formula; space group; case; functional; result
Pt3Zn3Ge2; Pm; -; DFT (PBEsol); energy of formation -0.34 eV/atom
Cs3BrI2; P4/mmm; (001) plane strained biaxially by +1.5%, remaining dimensions unchanged; LAK; mean electron mass 0.51 m_e
SnGe; R3m; +3% biaxial strain in the (0001) plane, other dimensions held; RPBE; theoretical band gap 0.00 eV
As4MnOs2O14; P-1; -; r2SCAN meta-GGA; largest spin moment on one atom 4.580 μB
GeSiC2; P-4m2; -; PET-OMAD-S (machine-learned potential); volume 11.1 Å³/atom
CdNa2Se2O6; R-3m; -; DFT-LDA; mean electron mass 0.64 m_e
W3Ta; P2/m; -; DFT (PBE); lowest optical phonon at the zone centre (negative if imaginary) 143.0 cm⁻¹
Al5P4As; Imm2; -2% strain applied along the [100] axis; PBE+D3(BJ); theoretical smallest direct gap 1.288 eV